Calculated properties

Calculations on Co4Pd4PtRu4 [No. 87] with PET-OMat-S (machine-learned potential) yield a bulk modulus K of 186 GPa.
With PBEsol, we obtain for InAl4N4As [No. 82] a bulk modulus K of 149 GPa.
With PBEsol, we obtain for Hg2CdSTe2 [No. 119] a bulk modulus K of 46 GPa.
With r2SCAN, we obtain for Au8Mg3 [No. 12] a bulk modulus K of 123 GPa.
Calculations on CaRhInSn [No. 36] (at 2 GPa) with PET-MAD-S 1.6 (machine-learned potential) yield a bulk modulus K of 80 GPa.
Calculations on Sn2TiS6 [No. 162] with optPBE-vdW yield a bulk modulus K of 30 GPa.
Calculations on GaAl2Te3 [C2/m] with SevenNet-0+D3(BJ) (machine-learned potential) yield a bulk modulus K of 18 GPa.
Calculations on Sc2Zn5Ga [No. 38] with MACE-MPA-0 (machine-learned potential) yield a bulk modulus K of 70 GPa.
Calculations on ordered Si0.5Sn0.5 [No. 186] with GFN1-xTB (tight binding) yield a bulk modulus K of 64 GPa.
Calculations on MgSn4N5 [No. 71] with PBEsol yield a bulk modulus K of 142 GPa.
With PBEsol, we obtain for ZnPd2In [No. 123] a bulk modulus K of 152 GPa.
Calculations on V3WCN2 [Imm2] with PET-OMAD-S (machine-learned potential) yield a bulk modulus K of 286 GPa.